PBEsol ΔSCF on r²SCAN+rVV10 geometries predicts that a surface Ru atom (bonded to H and 12 Ru; 2.1 Å below the adsorbate-free surface's top heavy atom; one of 3 alike) beside intact adsorbed SiH2(NEt2)2 on Ru(0001) with 1 ML of H in fcc sites (adsorbed at an areal density of 0.63/nm²) (remark: its lab check passed, but had no case like this; at best metastable, as a reacted form is lower) has an E_B(Ru 3d5/2) (E_F = 0, calibrated to one experimental line) of 280.03 eV and a Ru 3d5/2 BE shift from the substrate signal of 0.04 eV.

RPBE ΔSCF on r²SCAN+rVV10 geometries gives a Ru atom (in C9H9O3Ru; bonded to 7 C, and to Pt of the surface) of the adsorbed product of the step Ru(dmbd)(CO)3 → C9H9O3Ru* + H* (Ru(dmbd)(CO)3 dissociates at a C-H bond of one of the diene's methyls; dmbd = 2,3-dimethylbutadiene) on Pt(111)-(2×2)-O (θ = 1/4, fcc sites) (adsorbed at an areal density of 0.94/nm²) (remark: its lab check passed, but had no case like this; the program warned about the relaxation's electronic state; its calibration, in a metal, may not carry over; the product may have lower forms; less sure for a transition metal in a compound) an E_B(Ru 3d5/2) (E_F = 0, calibrated to one experimental line) of 280.48 eV.